{"compound": "WO3", "space_group": "Pm-3m", "system": "-3% uniaxial strain along [001]", "method": "SevenNet-l3i5 (machine-learned potential)", "remark": "without LO-TO splitting", "highest optical phonon frequency at Γ [cm^-1]": 735}
{"compound": "ordered AlP0.5As0.5", "space_group": "R3m, No. 160", "system": "(0001)-plane biaxial strain: +4.5%", "method": "PBEsol", "remark": "without LO-TO splitting", "highest optical phonon frequency at Γ [cm^-1]": 405}
{"compound": "MgIn2As2", "space_group": "R-3m", "method": "PBE", "remark": "without LO-TO splitting", "highest optical phonon frequency at Γ [cm^-1]": 209}
{"compound": "InAlAsSb", "space_group": "R3m", "method": "SevenNet-l3i5 (machine-learned potential)", "remark": "without LO-TO splitting", "highest optical phonon frequency at Γ [cm^-1]": 328}
{"compound": "ordered LiCd0.5Zn0.5P", "space_group": "R3m, No. 160", "system": "(0001)-plane biaxial strain: +1%", "method": "PBEsol", "remark": "without LO-TO splitting", "highest optical phonon frequency at Γ [cm^-1]": 390}
{"compound": "ordered Sr0.5Ca0.5HfO3", "space_group": "P4/mmm, No. 123", "system": "using the SrPbHf2O6 cell parameters", "method": "SevenNet-0+D3(BJ) (machine-learned potential)", "remark": "without LO-TO splitting", "highest optical phonon frequency at Γ [cm^-1]": 793}
{"compound": "Ti3InN4", "space_group": "Pm-3m, No. 221", "method": "GFN1-xTB (tight binding)", "remark": "without LO-TO splitting", "highest optical phonon frequency at Γ [cm^-1]": 727}
{"compound": "ordered NiS0.5Se0.5", "space_group": "P-6m2, No. 187", "method": "PBEsol", "remark": "without LO-TO splitting", "highest optical phonon frequency at Γ [cm^-1]": 244}
{"compound": "TiAlCu2", "space_group": "P4mm, No. 99", "method": "MACE-MPA-0 (machine-learned potential)", "remark": "without LO-TO splitting", "highest optical phonon frequency at Γ [cm^-1]": 293}
{"compound": "HgGeO3", "space_group": "R32", "method": "SevenNet-l3i5 (machine-learned potential)", "remark": "without LO-TO splitting", "highest optical phonon frequency at Γ [cm^-1]": 651}
{"compound": "Rb2Ni3S4", "space_group": "Fmmm, No. 69", "system": "-2.25% [010] uniaxial strain, lateral dimensions fixed", "method": "PBEsol", "remark": "without LO-TO splitting", "highest optical phonon frequency at Γ [cm^-1]": 389}
{"compound": "Th3Ge2", "space_group": "P4/mbm", "system": "-2.25% biaxial strain in the (001) plane", "method": "PBEsol", "remark": "without LO-TO splitting", "highest optical phonon frequency at Γ [cm^-1]": 214}